First-principles data

With r²SCAN, we obtain for Cu3(SeO3)2Cl2 [#2] a ΔE_hull of 0.0 meV per atom, an energy of cohesion of 3.58 eV per atom and a volumetric mass density of 4.18 g/cc.
Calculations on Fe2CoPd3 [Cmmm] with r²SCAN yield a Fe–Pd nearest-neighbor distance of 2.63 Å and a Fe–Co nearest-neighbor distance of 2.65 Å.
Calculations on the tantalum niobium sulfide TaNb3S6 [#182] with r²SCAN yield an ab-plane hole mass of 1.2 m_0 and a c-axis hole mass mh,c of 0.77 m_0.
Calculations on the cesium thallium manganese bromide CsTlMnBr4 [#11] with r²SCAN+U+rVV10 yield a mean Bader basin volume V_Bader of Cs of 39.6 Å3, a mean Bader basin volume V_Bader of Tl of 31.7 Å3, a mean Bader basin volume V_Bader of Mn of 14.1 Å3 and a mean Bader basin volume V_Bader of Br of 39.6 Å3.